Pd3Pt3NiSn intermetallic [Amm2] by MS-PBEl (remark: doubtful: it includes the strain energy of another functional's geometry) => ΔE_f -0.22 eV per atom
In2Se3S2 [Cm] by HSE => ΔE_f -0.38 eV per atom
C6H9BrN2Se2 [C2/c] by PBEsol+D3(BJ) (remark: doubtful: it includes the strain energy of another functional's geometry) => ΔE_f -0.03 eV per atom
K2Au2TiSe4 [C222] by DFT-LDA (remark: doubtful: it includes the strain energy of another functional's geometry) => ΔE_f -0.83 eV per atom
Ca2Rh intermetallic [Fm-3m] by optB88-vdW => ΔE_f -0.39 eV per atom
zinc tin sulfide (ZnSnS3) [R-3] by MACE-MPA-0 (machine-learned potential) => ΔE_f -0.45 eV per atom
Fe5Co2 intermetallic [C2/m] by GGA-PBEsol => ΔE_f 0.00 eV per atom
cobalt zinc germanide (Co6ZnGe) [P4/mmm], ferromagnetic by GGA-PBEsol => ΔE_f -0.02 eV per atom